compound & case & functional & remark & number of contacts from film Sc to electrode Zr, normalized by interface area [per nm²] & d$_{min}$(Sc_film–Zr_electrode) [Å] & mean interfacial bond length between film Sc and electrode Zr [Å] \\
\hline
zero-bias junction of w-Al$_{0.67}$Sc$_{0.33}$N(0001) with Zr-terminated ZrN(111) on both sides & film thickness 8 cation layers, ordered zigzag chains of the minor cation, B1-ZrN constrained to the film's in-plane lattice, abrupt junctions, one domain, polarization towards the junction considered & r2SCAN+rVV10 & not checked against measurements & 10.9 & 3.20 & 3.20 \\